Task: estimate the hybrid DFT (HSE06) result for NaAcPb2Se3S (space group Immm) (remark: doubtful: it includes the strain energy of another functional's geometry).
Answer: mixing energy relative to NaAcPb2S4 and NaAcPb2Se4 in the I4/mmm structure 2.573 meV atom⁻¹